Computed values

Task: estimate the rev-vdW-DF2 result for SiH3CH3 adsorbed on Si-terminated IrSi(011) (axes b < a < c) precovered with 8.9 Cl per nm² (1.57 nm² cell).
Answer: r(C–H) within the adsorbate 1.10 Å, r(C–Si) within the adsorbate 1.88 Å and d_max(Si-H) within the adsorbate 1.50 Å